## CaIn2 in P63/mmc, Sr-on-Ca substitution (Sr_Ca), 1-in-12 replacement
SCAN results
remark: doubtful: it includes the strain energy of another functional's geometry
ΔE_sub: -0.07 eV

## S4VZr in P-6m2, Cl-on-S substitution (Cl_S) (next to 3 Zr), 1-in-16 doping, with +1% equibiaxial strain parallel to (0001)
PBE+D3(BJ) results
ΔE_sub: -0.83 eV